Task: estimate the SOGGA result for In2Al2PSb3 (P3m1).
Answer: lowest optical phonon at the zone centre (negative if imaginary) 26.55 cm⁻¹

Task: estimate the DFT (PBEsol) result for GeSi5 (C2/m) (at the lattice parameters of SnSi5).
Answer: lowest optical phonon at the zone centre (negative if imaginary) 88.82 cm⁻¹

Task: estimate the WC result for Cd2OSe (I-42d).
Answer: lowest optical phonon at the zone centre (negative if imaginary) 38.62 cm⁻¹

Q: What does DFT (PBEsol) give for ScPd2Ga (P4/mmm)?
A: The lowest optical phonon at the zone centre (negative if imaginary) is 96.99 cm⁻¹.